Task: estimate the MACE-MPA-0 (machine-learned potential) result for In3GaAl2As6 (P3m1).
Answer: elastic stiffness constant C44 20.64 GPa, Poisson's ratio (Voigt–Reuss–Hill average) 0.318, hardness (Vickers, empirical estimate) 3.617 GPa, polycrystalline longitudinal sound velocity 4.325 km/s, transverse elastic wave velocity in the polycrystal 2.234 km/s and Debye temperature derived from elastic moduli 249.9 K

Q: What does HISS give for Sc6WO12 (R-3)?
A: The calculated band-gap energy is 5.61 eV.